Co<sub>2</sub>In<sub>2</sub>Pd<sub>3</sub> [C2/m, monoclinic], +3% biaxial strain in the (100) plane, other dimensions held | r²SCAN | density of states within about 0.2 eV of the Fermi energy: 0.495 states/eV per atom | spin polarisation near the Fermi level: -34.59 % | largest single-site spin moment (m<sub>max</sub>): 1.958 μB
AsSb<sub>2</sub>Te [R-3m, rhombohedral] | r2SCAN+SOC (remark: doubtful) | density of states within about 0.2 eV of the Fermi energy: 0.621 states/eV per atom | mean Fermi velocity ⟨v<sub>F</sub>⟩: 9.524 10⁵ m/s
TiWMoCo [Imm2], on the lattice of TiNbMoCo | r²SCAN | density of states within about 0.2 eV of the Fermi energy: 0.724 states/eV per atom | mean Fermi velocity ⟨v<sub>F</sub>⟩: 3.920 10⁵ m/s | spin polarisation near the Fermi level: 22.75 % | G<sub>VRH</sub>: 81.64 GPa | Young's modulus (Voigt–Reuss–Hill average): 215.7 GPa | largest single-site spin moment (m<sub>max</sub>): 1.661 μB
CrPd3 [I4/mmm] | LAK | density of states within about 0.2 eV of the Fermi energy: 1.188 states/eV per atom | spin polarisation near the Fermi level: 65.50 % | largest single-site spin moment (m<sub>max</sub>): 3.520 μB
C<sub>3</sub>CrTaW<sub>2</sub> [R3m, rhombohedral], on the lattice of TaNbW2C3 | BLYP | density of states within about 0.2 eV of the Fermi energy: 0.676 states/eV per atom
Pd<sub>8</sub>Ta [I4/mmm, tetragonal] | mBEEF | density of states within about 0.2 eV of the Fermi energy: 0.755 states/eV per atom
Ba<sub>3</sub>Cd<sub>4</sub>Ge<sub>2</sub> [C2/m, monoclinic] | MVS | density of states within about 0.2 eV of the Fermi energy: 0.481 states/eV per atom
Nb2Co7 [C2/m], +1.6% biaxial strain in the (100) plane | MGGAC | density of states within about 0.2 eV of the Fermi energy: 0.877 states/eV per atom | spin polarisation near the Fermi level: -38.78 % | largest single-site spin moment (m<sub>max</sub>): 1.695 μB
Ni<sub>3</sub>PdSc<sub>4</sub> [R-3m, rhombohedral], -1% biaxial strain in the (0001) plane | GGA-PBEsol | density of states within about 0.2 eV of the Fermi energy: 0.673 states/eV per atom | strain energy per atom: 2.009 meV per atom | average of the two in-plane principal stresses (tension taken as positive): -2.026 GPa
RuScZn<sub>5</sub> [P4/mmm, tetragonal], +2.4% biaxial strain in the (001) plane | r2SCAN+D3(BJ)-ATM | density of states within about 0.2 eV of the Fermi energy: 0.580 states/eV per atom | strain energy per atom: 4.021 meV per atom | average of the two in-plane principal stresses (tension taken as positive): 1.628 GPa
IrRh<sub>4</sub> [R-3m, rhombohedral] | BEEF-vdW | density of states within about 0.2 eV of the Fermi energy: 1.239 states/eV per atom
Ga<sub>2</sub>Rh<sub>2</sub>Sn [P-3m1, trigonal] | LDA (VWN) | density of states within about 0.2 eV of the Fermi energy: 0.559 states/eV per atom
BaYMn4P4 [P4/mmm], at 4.5 GPa | HSE (remark: doubtful: the cell isn't fully relaxed) | density of states within about 0.2 eV of the Fermi energy: 0.310 states/eV per atom | spin polarisation near the Fermi level: -45.74 % | largest single-site spin moment (m<sub>max</sub>): 4.046 μB
Mg3Au2Zn [Cmmm] | DFT-LDA | density of states within about 0.2 eV of the Fermi energy: 0.270 states/eV per atom
CLa<sub>2</sub>NNi<sub>4</sub>Sb<sub>2</sub> [C2/m, monoclinic], +1.5% uniaxial strain along [010] | r2SCAN+SOC | density of states within about 0.2 eV of the Fermi energy: 0.674 states/eV per atom
Se<sub>3</sub>Ti<sub>2</sub> [R-3m, rhombohedral], +2% uniaxial strain along [11-20] | rVV10 | density of states within about 0.2 eV of the Fermi energy: 1.032 states/eV per atom | strain energy per atom: 1.871 meV per atom | axial stress under uniaxial loading (tensile positive): 1.644 GPa